First-principles data

compound; symmetry; method; largest lasting moment of a d shell in the paramagnet [μB]; largest instantaneous moment of a d shell [μB]
Fe2Si; P-3m1; PBEsol+DMFT; 2.299; 2.571